Formula & Symmetry & Functional & Result \\
\hline
ordered SrGe0.5Si0.5 & P21/m, #11 & r²SCAN & unscreened plasma energy of free electrons 2.41 eV; least unscreened plasma energy over polarisations 1.48 eV; lowest plasmon 11.98 eV; sunlight absorbed by an opaque piece 63 %; daylight through a 10 nm film 31 %; width of hyperbolic range 0.00 eV \\
IrMg2BaGe & P4/mmm, #123 & r²SCAN & unscreened plasma energy of free electrons 2.89 eV; least unscreened plasma energy over polarisations 2.53 eV; lowest plasmon 11.79 eV; sunlight absorbed by an opaque piece 59 %; daylight through a 10 nm film 31 %; width of hyperbolic range 0.00 eV \\
Li17Ag3Sn6 & P31m & r²SCAN & unscreened plasma energy of free electrons 4.23 eV; least unscreened plasma energy over polarisations 2.39 eV; sunlight absorbed by an opaque piece 52 %; daylight through a 10 nm film 34 %; mean interband ε2 from 800 to 2500 nm 7.8 \\
Au6NbHf & C2/m, #12 & r²SCAN & unscreened plasma energy of free electrons 4.11 eV; least unscreened plasma energy over polarisations 3.94 eV; lowest plasmon 11.76 eV; sunlight absorbed by an opaque piece 44 %; daylight through a 10 nm film 28 %; width of hyperbolic range 0.00 eV \\
Ga3ZnAs4 & I-42m, #121 & r²SCAN & unscreened plasma energy of free electrons 3.73 eV; lowest plasmon 15.92 eV; sunlight absorbed by an opaque piece 66 %; daylight through a 10 nm film 75 %; width of hyperbolic range 0.00 eV; mean interband ε2 from 800 to 2500 nm 5.6 \\
In2Au2Ba & Pnma, #62 & r²SCAN & unscreened plasma energy of free electrons 3.56 eV; least unscreened plasma energy over polarisations 2.97 eV; lowest plasmon 10.27 eV; plasmonic quality −ε1/ε2 at 633 nm 0.85; sunlight absorbed by an opaque piece 35 %; daylight through a 10 nm film 39 % \\
BaMgAgAl & R3m & r²SCAN & unscreened plasma energy of free electrons 3.45 eV; least unscreened plasma energy over polarisations 2.39 eV; lowest plasmon 8.76 eV; plasmonic quality −ε1/ε2 at 633 nm 0.65; sunlight absorbed by an opaque piece 43 %; daylight through a 10 nm film 49 % \\
ordered Hf0.25Ti0.75P & P3m1, #156 & r²SCAN & unscreened plasma energy of free electrons 2.81 eV; least unscreened plasma energy over polarisations 2.06 eV; lowest plasmon 19.78 eV; plasmonic quality −ε1/ε2 at 633 nm 0.10; sunlight absorbed by an opaque piece 46 %; daylight through a 10 nm film 29 % \\
ZnCo2La & R-3m, #166 & r²SCAN & unscreened plasma energy of free electrons 3.16 eV; least unscreened plasma energy over polarisations 2.84 eV; lowest plasmon 12.14 eV; plasmonic quality −ε1/ε2 at 633 nm 0.27; sunlight absorbed by an opaque piece 39 %; daylight through a 10 nm film 27 % \\
VTa5Sb2 & P-4m2, #115 & r²SCAN & unscreened plasma energy of free electrons 2.37 eV; lowest plasmon 20.64 eV; sunlight absorbed by an opaque piece 42 %; daylight through a 10 nm film 16 %; width of hyperbolic range 0.00 eV; mean interband ε2 from 800 to 2500 nm 43 \\
Al3Cu12Ge & P4/mmm, #123 & r²SCAN & unscreened plasma energy of free electrons 7.69 eV; least unscreened plasma energy over polarisations 7.28 eV; lowest plasmon 16.90 eV; plasmonic quality −ε1/ε2 at 633 nm 2.1; sunlight absorbed by an opaque piece 23 %; daylight through a 10 nm film 45 % \\
Ni9Mn2Ta & P4/mmm, #123 & r²SCAN & unscreened plasma energy of free electrons 3.47 eV; least unscreened plasma energy over polarisations 2.57 eV; sunlight absorbed by an opaque piece 38 %; daylight through a 10 nm film 13 %; width of hyperbolic range 0.00 eV; mean interband ε2 from 800 to 2500 nm 48 \\
Co4La8Ba & I4/m, #87 & r²SCAN & unscreened plasma energy of free electrons 1.99 eV; least unscreened plasma energy over polarisations 1.67 eV; lowest plasmon 9.12 eV; plasmonic quality −ε1/ε2 at 633 nm 0.24; sunlight absorbed by an opaque piece 39 %; daylight through a 10 nm film 24 % \\
InMg2Y & F-43m, #216 & r²SCAN & unscreened plasma energy of free electrons 3.35 eV; lowest plasmon 11.63 eV; sunlight absorbed by an opaque piece 38 %; daylight through a 10 nm film 14 %; mean interband ε2 from 800 to 2500 nm 47 \\
ZnN2H6Cl & C2/c, #15 & r2SCAN+rVV10 & unscreened plasma energy of free electrons 1.52 eV; least unscreened plasma energy over polarisations 0.05 eV; lowest plasmon 1.72 eV; interband onset 4.98 eV; width of clear window above plasmon 3.26 eV; sunlight absorbed by an opaque piece 81 % \\
La6TeSe2S3 & C2/m, #12 & r2SCAN+rVV10 & unscreened plasma energy of free electrons 3.12 eV; least unscreened plasma energy over polarisations 2.00 eV; lowest plasmon 11.42 eV; plasmonic quality −ε1/ε2 at 633 nm 0.88; sunlight absorbed by an opaque piece 45 %; daylight through a 10 nm film 75 % \\
Cu2Pd2Ta & C2/m, #12 & r²SCAN & unscreened plasma energy of free electrons 3.76 eV; least unscreened plasma energy over polarisations 2.55 eV; lowest plasmon 12.81 eV; sunlight absorbed by an opaque piece 44 %; daylight through a 10 nm film 19 %; width of hyperbolic range 0.00 eV \\
In9Ni2 & P2/m, #10 & r²SCAN & unscreened plasma energy of free electrons 5.50 eV; least unscreened plasma energy over polarisations 5.05 eV; lowest plasmon 11.44 eV; plasmonic quality −ε1/ε2 at 633 nm 0.82; sunlight absorbed by an opaque piece 22 %; daylight through a 10 nm film 15 % \\
shandite-type Sn2Ni3S2 & R-3m, #166 & r²SCAN & unscreened plasma energy of free electrons 3.35 eV; least unscreened plasma energy over polarisations 2.45 eV; lowest plasmon 18.47 eV; plasmonic quality −ε1/ε2 at 633 nm 0.09; sunlight absorbed by an opaque piece 47 %; daylight through a 10 nm film 34 % \\
BaPt5Sn3 & Cmcm & r²SCAN & unscreened plasma energy of free electrons 3.10 eV; least unscreened plasma energy over polarisations 2.49 eV; lowest plasmon 11.85 eV; plasmonic quality −ε1/ε2 at 633 nm 0.16; sunlight absorbed by an opaque piece 42 %; daylight through a 10 nm film 29 % \\
BaPdSnGe2 & I4mm & r²SCAN & unscreened plasma energy of free electrons 5.19 eV; least unscreened plasma energy over polarisations 4.09 eV; lowest plasmon 11.71 eV; sunlight absorbed by an opaque piece 41 %; daylight through a 10 nm film 27 %; width of hyperbolic range 0.00 eV \\
Zn4CuZr5 & P4/mmm, #123 & r²SCAN & unscreened plasma energy of free electrons 2.54 eV; least unscreened plasma energy over polarisations 2.10 eV; lowest plasmon 15.09 eV; sunlight absorbed by an opaque piece 45 %; daylight through a 10 nm film 20 %; width of hyperbolic range 0.00 eV \\
In2HfSc & P4/mmm, #123 & r²SCAN & unscreened plasma energy of free electrons 4.20 eV; least unscreened plasma energy over polarisations 2.71 eV; lowest plasmon 13.63 eV; sunlight absorbed by an opaque piece 48 %; daylight through a 10 nm film 27 %; width of hyperbolic range 0.00 eV \\
MgPd3Al3 & R-3m & r²SCAN & unscreened plasma energy of free electrons 7.31 eV; least unscreened plasma energy over polarisations 7.22 eV; lowest plasmon 16.09 eV; plasmonic quality −ε1/ε2 at 633 nm 2.7; sunlight absorbed by an opaque piece 26 %; daylight through a 10 nm film 61 % \\